According to HSE06, interstitial As (As(i)) in monoclinic hafnium dioxide [P21/c, no. 14] (net charge +3 e) has a distance from As to O (the 4th nearest O) of 2.43 Å, a stretching force constant between As and O (the 4th nearest O) of -0.9 eV/Å², a distance from As to Hf (the nearest Hf) of 2.46 Å and a stretching force constant between As and Hf (the nearest Hf) of 18.1 eV/Å².